{"compound": "KNa2FeO3", "space_group": "Pnma, no. 62", "method": "r2SCAN", "E(lowest non-altermagnetic order) − E(lowest altermagnetic order) [meV per magnetic atom]": -218.9}
{"compound": "VMo2O6", "space_group": "P42/mnm, no. 136", "method": "r²SCAN+U", "E(lowest non-altermagnetic order) − E(lowest altermagnetic order) [meV per magnetic atom]": -17.0}
{"compound": "K2Ni3F8", "space_group": "P21/c, no. 14", "method": "r²SCAN+U", "E(lowest non-altermagnetic order) − E(lowest altermagnetic order) [meV per magnetic atom]": -1.4}
{"compound": "α-copper(II) iodate", "method": "r²SCAN+U", "E(lowest non-altermagnetic order) − E(lowest altermagnetic order) [meV per magnetic atom]": -1.3}
{"compound": "dicobalt germanide", "space_group": "Pnma, no. 62", "method": "r2SCAN", "E(lowest non-altermagnetic order) − E(lowest altermagnetic order) [meV per magnetic atom]": -60.7}
{"compound": "Sr2Cu(SeO3)2Cl2", "space_group": "P21/c, no. 14", "method": "r2SCAN", "E(lowest non-altermagnetic order) − E(lowest altermagnetic order) [meV per magnetic atom]": -11.9}
{"compound": "manganese(III) arsenate", "space_group": "P21/c, no. 14", "method": "r²SCAN+U", "E(lowest non-altermagnetic order) − E(lowest altermagnetic order) [meV per magnetic atom]": -2.5}
{"compound": "GeV4S8", "space_group": "F-43m, no. 216", "method": "r2SCAN", "E(lowest non-altermagnetic order) − E(lowest altermagnetic order) [meV per magnetic atom]": -9.8}
{"compound": "Ni2O(SO4)", "space_group": "C2/m, no. 12", "method": "r²SCAN+U", "E(lowest non-altermagnetic order) − E(lowest altermagnetic order) [meV per magnetic atom]": -5.9}
{"compound": "Mn2O(BO3)", "space_group": "P21/c, no. 14", "method": "r²SCAN+U", "E(lowest non-altermagnetic order) − E(lowest altermagnetic order) [meV per magnetic atom]": -11.8}
{"compound": "orthorhombic gallium ferrite", "method": "r2SCAN", "E(lowest non-altermagnetic order) − E(lowest altermagnetic order) [meV per magnetic atom]": -10.2}
{"compound": "ZnCr2O4", "space_group": "Fd-3m", "method": "r2SCAN", "E(lowest non-altermagnetic order) − E(lowest altermagnetic order) [meV per magnetic atom]": -2.8}
{"compound": "dicobalt silicide", "space_group": "Pnma, no. 62", "method": "r2SCAN", "E(lowest non-altermagnetic order) − E(lowest altermagnetic order) [meV per magnetic atom]": -55.1}
{"compound": "hexagonal gadolinium indate", "method": "r2SCAN", "E(lowest non-altermagnetic order) − E(lowest altermagnetic order) [meV per magnetic atom]": 0.0}